{"compound": "K atom inserted into amorphous Zr41Si11N48", "system": "largest interstitial voids as initial sites, relaxed, arithmetic mean over sites", "method": "r²SCAN", "remark": "a learned potential made the glass", "q_Bader(K) at the lowest-barrier saddle point [e]": 0.70, "volume enclosed by the zero-flux surfaces around K at the lowest-barrier hop's saddle point [Å^3]": 16.4, "magnetic moment of K at the saddle point of the jump with the lowest migration barrier [Bohr magnetons]": 0, "closest-atom distance from K at the transition state of the lowest-barrier diffusion hop [angstrom]": 2.51}